Simulation summary

formula	symmetry	system	theory	electron affinity χ [eV]
GeAs2Se4	R-3m	(0001) surface, ending in Se over As, from the bulk band edges	HSE06 hybrid DFT	4.40